Q: What does LDA (VWN) give for a sheet of GeSb2STe3 [R3m] (1 layer)?
A: The calculated band gap is 0.2 eV.

Q: What does PBEsol give for the (100) surface of NaGeNO [Pca2₁] (5.6 Å film)?
A: The conduction band minimum below the vacuum level is 3.4 eV.

In experiments on undoped SiO2 (phase not stated), the band gap is 9.0 eV (indirect).
Q: What does HSE06 give for a neutral O vacancy (site 4 of 4) in SiO2 [P21] (36-atom cell)?
A: The calculated largest energy gap near the Fermi level is 6.898 eV and the calculated gap between the highest occupied and lowest unoccupied levels is 6.898 eV.

Q: What does PBEsol give for a cadmium-on-gallium substitution (site 1 of 5) in ordered GaP₀.₄As₀.₆ [Cm] (1 in 15)?
A: The lattice parameter a is 6.854 Å, the b is 3.958 Å, the cell length c is 16.28 Å, the mean distance between the dopant and its 4 nearest neighbours is 2.531 Å and the atomic volume change ΔΩ/Ω0 is 1.146 %.

Task: estimate the PET-OMAD-S+D3(BJ) (machine-learned potential) result for a sheet of HfSnS2Se2 [Pm] (1 layer).
Answer: energy of cleavage 0.6 J/m^2

Q: What does PBEsol give for ordered TiGe₀.₅Si₁.₅ [C2]?
A: The density of states within about 0.2 eV of the Fermi energy is 0.367 states/eV per atom.

Q: What does TPSS give for the (112̄0) surface of ordered CdSe₀.₅Te₀.₅ [P3m1] (6.7 Å film) (remark: doubtful: it includes the strain energy of another functional's geometry)?
A: The E_surf is 0.2 J/m^2.

Task: estimate the PBEsol result for the (010) surface of Ag₂CuSn intermetallic [P2₁/m] (6.9 Å film).
Answer: E_surf 0.9 J/m^2

Task: estimate the PBE result for IrAsI [P3m1] (remark: doubtful: it includes the strain energy of another functional's geometry).
Answer: enthalpy of formation 0.0 eV per atom

Q: What does PBE+D3(BJ) give for a neutral Mo vacancy (next to 3 S and 3 Se) in Mo2SSe3 [P3m1] (24-atom cell, from the pure elements)?
A: The defect formation energy is 5.8 eV.

Q: What does HSEsol give for the (112̄0) surface of ScZnAlO₄ (scandium zinc aluminum oxide) [R3m] (8.0 Å film)?
A: The calculated min. direct gap is 4.822 eV.

Task: estimate the PBE result for the (101̄0) surface of anti-CdI2-type dititanium oxide (10.3 Å film).
Answer: calculated band gap 0.0 eV

Q: What does PBE give for Zn substituting for Pt in La3GdPt4Bi4 [P-43m] (1 in 8) (remark: doubtful)?
A: The ΔE_sub is 2.1 eV.

Task: estimate the r2SCAN result for a scandium-on-titanium substitution (site 2 of 2) in lanthanum dititanate (La₂Ti₂O₇) [Cmc2₁] (1 in 8).
Answer: lattice parameter a 3.937 Å, b 25.59 Å, cell length c 5.573 Å, mean distance between the dopant and its 5 nearest neighbours 2.058 Å and atomic volume change ΔΩ/Ω0 0.600 %

Task: estimate the PBE+D3(BJ) result for a neutral tungsten monovacancy in 2H-tungsten diselenide (24-atom cell, Se-rich).
Answer: defect formation energy 3.2 eV

Q: What does PBEsol give for neutral platinum on the iron site in FePt₂Ni intermetallic [P4/mmm] (32-atom cell)?
A: The density of states within about 0.4 eV of the Fermi energy is 0.954 states/eV per atom, the electron spin polarization in an energy window around EF is -36.85 %, the net spin magnetic moment per cell is 33.61 μB and the maximum local spin moment is 3.161 μB.

Task: estimate the LDA result for a free-standing 2D crystal of beta-indium monoselenide (1 layer).
Answer: energy of cleavage 0.2 J/m^2

Task: estimate the PBEsol result for SnGeSi2O8 [Pm].
Answer: mean interatomic distance between germanium and its 6 nearest neighbouring atoms 1.893 Å and mean interatomic distance between tin and its 6 nearest neighbouring atoms 2.025 Å

Q: What does r2SCAN give for a germanium-on-arsenic substitution in xenotime-type lutetium arsenate (1 in 8)?
A: The ΔE_sub is 1.5 eV.

Q: What does LDA give for the (010) surface of MgLa₂TiO₆ (magnesium lanthanum titanium oxide) [P2₁/c] (11.3 Å film) (remark: doubtful: it includes the strain energy of another functional's geometry)?
A: The E_surf is 1.4 J/m^2.

Task: estimate the PBE result for a slab cut parallel to the (100) plane of ScIn₃Te₄ (scandium indium telluride) (about 8 Å thick).
Answer: conduction band minimum below the vacuum level 4.3 eV

Q: What does PBEsol give for ordered YSc₀.₅Ga₀.₅N₂ [C2/m]?
A: The direction-averaged hole mass mh (harmonic mean) is 0.481 m_0.

Task: estimate the PBEsol result for a cadmium-on-silver substitution (next to 9 Ag and 3 Sn) in Ag₂AuSn intermetallic [P3m1] (25% Cd).
Answer: lattice parameter a 3.043 Å, cell length c 9.713 Å, mean distance between the dopant and its 12 nearest neighbours 3.113 Å and atomic volume change ΔΩ/Ω0 3.495 %

Q: What does SevenNet-l3i5+D3(BJ) (machine-learned potential) give for barium metatantalate (BaTa₂O₆) [Pbam]?
A: The enthalpy of formation is -3.0 eV per atom.

Q: What does optB88-vdW give for TaSiC2 [P3m1] (remark: doubtful: it includes the strain energy of another functional's geometry)?
A: The enthalpy of formation is -0.1 eV per atom.

Q: What does LDA give for a free-standing 2D crystal of B₂CTe [R3m] (2 layers)?
A: The density of states within about 0.2 eV of the Fermi energy is 0.227 states/eV per atom.

Q: What does PBEsol give for an iron-on-nickel substitution in CaF2-type nickel disilicide (1 in 8)?
A: The ΔE_sub is -0.8 eV.

Task: estimate the LDA result for a silicon-on-indium substitution in indium monosulfide (InS) [P6₃/mmc] (1 in 16) (remark: doubtful).
Answer: net spin magnetic moment per cell 0.000 μB and maximum local spin moment 0.000 μB

Q: What does PBE0 give for a neutral cadmium monovacancy (site 3 of 4) in ordered CdS₀.₂₅Se₀.₅Te₀.₂₅ [Pm] (32-atom cell)?
A: The calculated largest energy gap near the Fermi level is 1.303 eV, the calculated gap between the highest occupied and lowest unoccupied levels is 0.792 eV and the maximum local spin moment is 0.001 μB.

When the (111) surface of Al (Fm-3m) is measured, the work function is 4.26 eV (fcc, (111) face, photoelectric).
Q: What does LDA give for the (111) surface of Al [Fm-3m] (11.6 Å film)?
A: The E_vac − EF is 4.3 eV.

Task: estimate the r2SCAN result for Ni substituting for Pt in Pt [Fm-3m] (12.5% Ni) (remark: doubtful).
Answer: net spin magnetic moment per cell 2.981 μB

Task: estimate the PBEsol+D3(BJ) result for the (010) surface of Cd₂HgSTe₂ [Imm2] (8.9 Å film) (remark: doubtful: it includes the strain energy of another functional's geometry).
Answer: E_surf 0.4 J/m^2